{"formula": "tetragonal K2MgGeS4", "sg": "I-42m", "case": "(100) face, 3.8 Å slab", "xc": "DFT-r2SCAN", "surface formation energy [J m⁻²]": 0.29}
{"formula": "LaPtGe3", "sg": "P2/m", "case": "(100) surface, 12.7 Å film", "xc": "rev-vdW-DF2", "remark": "doubtful: it includes the strain energy of another functional's geometry", "surface formation energy [J m⁻²]": 1.14}
{"formula": "cubic intermetallic RhNi3", "sg": "Pm-3m", "case": "(111) face, 6.2 Å slab", "xc": "r2SCAN+rVV10", "remark": "doubtful", "surface formation energy [J m⁻²]": 2.29}
{"formula": "NaRhF6", "sg": "Fm-3m", "case": "(001) surface, 8.3 Å film", "xc": "DFT-r2SCAN", "surface formation energy [J m⁻²]": 0.05}
{"formula": "monoclinic lithium barium niobium nitride (Li3Ba2NbN4)", "sg": "C2/c", "case": "(001) face, 9.6 Å slab", "xc": "r2SCAN+SOC", "remark": "doubtful: it includes the strain energy of another functional's geometry", "surface formation energy [J m⁻²]": 0.93}
{"formula": "orthorhombic bismuth niobium oxide (BiNbO4)", "sg": "Cmc2_1", "case": "(110) face, 11.3 Å slab", "xc": "DFT-r2SCAN", "surface formation energy [J m⁻²]": 0.53}
{"formula": "tetragonal strontium gallium niobium oxide (Sr2GaNbO6)", "sg": "I4/m", "case": "(100) face, 11.1 Å slab", "xc": "DFT-PBEsol", "surface formation energy [J m⁻²]": 1.24}
{"formula": "orthorhombic uranium technetium carbide (UTcC2)", "sg": "Pnma", "case": "(001) face, 5.5 Å slab", "xc": "PBEsol+SOC", "remark": "doubtful: it includes the strain energy of another functional's geometry", "surface formation energy [J m⁻²]": 3.02}
{"formula": "antifluorite Mg2Si", "case": "(311) face, 11.4 Å slab", "xc": "DFT-HSE06", "remark": "doubtful: it includes the strain energy of another functional's geometry", "surface formation energy [J m⁻²]": 1.24}
{"formula": "CrFe5Ni6", "sg": "C2/m", "case": "(100) surface, 18.2 Å film", "xc": "MEAM (force field)", "surface formation energy [J m⁻²]": 1.94}
{"formula": "cubic ytterbium boride (YbB6)", "sg": "Pm-3m", "case": "(110) face, 5.8 Å slab", "xc": "N12", "remark": "doubtful: it includes the strain energy of another functional's geometry", "surface formation energy [J m⁻²]": 3.13}
{"formula": "rhombohedral intermetallic V7Co6", "sg": "R-3m", "case": "(10-11) face, 8.0 Å slab", "xc": "vdW-DF2", "remark": "doubtful: it includes the strain energy of another functional's geometry", "surface formation energy [J m⁻²]": 2.46}
{"formula": "CsCaMnCl6", "sg": "C2", "case": "(100) surface, 3.5 Å film", "xc": "DFT-r2SCAN", "surface formation energy [J m⁻²]": 0.18}
{"formula": "CaMgLa2", "sg": "P4mm", "case": "(110) surface, 10.4 Å film", "xc": "DFT-r2SCAN", "surface formation energy [J m⁻²]": 0.67}
{"formula": "MgZn3SSe3", "sg": "P3m1", "case": "(11-20) surface, 9.9 Å film", "xc": "DFT-r2SCAN", "surface formation energy [J m⁻²]": 0.39}
{"formula": "Ti4NbGe3", "sg": "I4/mcm", "case": "(101) surface, 6.8 Å film", "xc": "PET-OMAD-S (machine-learned potential)", "surface formation energy [J m⁻²]": 1.87}
{"formula": "tetragonal intermetallic SrNbIr", "sg": "P4/nmm", "case": "(100) face, 4.5 Å slab", "xc": "DFT (LDA)", "remark": "doubtful: it includes the strain energy of another functional's geometry", "surface formation energy [J m⁻²]": 1.60}
{"formula": "low cristobalite (SiO2)", "case": "(101) face, 12.3 Å slab", "xc": "DFT-r2SCAN", "surface formation energy [J m⁻²]": 0.65, "lab value": "SiO2 (phase not stated): mean surface energy 0.287 J/m² (surface free energy in vacuo)"}
{"formula": "monoclinic aluminum telluride (Al2Te3)", "sg": "Cc", "case": "(010) face, 19.0 Å slab", "xc": "rev-vdW-DF2", "remark": "doubtful: it includes the strain energy of another functional's geometry", "surface formation energy [J m⁻²]": 0.43}
{"formula": "triclinic lithium thallium manganese bromide (Li2TlMnBr6)", "sg": "P-1", "case": "(100) face, 15.6 Å slab", "xc": "DFT-r2SCAN", "surface formation energy [J m⁻²]": 0.14}
{"formula": "orthorhombic mercury sulfide (HgS)", "sg": "Pmmn", "case": "(100) face, 6.3 Å slab", "xc": "SCAN+rVV10", "remark": "doubtful: it includes the strain energy of another functional's geometry", "surface formation energy [J m⁻²]": 0.31}
{"formula": "orthorhombic intermetallic FeCoPt", "sg": "Imm2", "case": "(100) face, 5.3 Å slab", "xc": "EAM (force field)", "surface formation energy [J m⁻²]": 2.66}
{"formula": "hexagonal intermetallic Ca2Zn3Al", "sg": "P6_3/mmc", "case": "(10-10) face, 14.5 Å slab", "xc": "DFT-r2SCAN", "surface formation energy [J m⁻²]": 0.82}
{"formula": "tetragonal thulium vanadium oxide (TmVO4)", "sg": "I4_1/amd", "case": "(110) face, 7.5 Å slab", "xc": "PET-OMat-S (machine-learned potential)", "surface formation energy [J m⁻²]": 0.77}